Computed values

1. Mn₃Sn in Pmmn: r2SCAN+rVV10 mass density 7.39 g/cm3, cohesive energy 3.53 eV per atom, total density of states (TDOS) at EF 0.652 per eV per atom
2. WOSe in Pnma: r2SCAN+rVV10 mass density 9.49 g/cm3, energy relative to competing phases 61 meV atom⁻¹, cohesive energy 5.97 eV per atom
3. Y₃Al₃V₂O₁₂ in Ia3̄d: r2SCAN+U volume per atom 11.3 Å³/atom
4. W5AuBi in P3m1: r2SCAN mass density 16.89 g/cm3, energy relative to competing phases 59 meV atom⁻¹, cohesive energy 6.45 eV per atom, total density of states (TDOS) at EF 0.42 per eV per atom
5. manganese monosilicide (112) surface in P4/mmm: r2SCAN γ_surf 1.32 J/m2
6. MnRu (211) surface in Pm3̄m: r2SCAN work function φ 4.16 eV
7. VMoP₂ in P6̄m2: r2SCAN K0 204 GPa
8. Ca₂Ag₂SiO₅ in P1̄: r2SCAN volume per atom 15.6 Å³/atom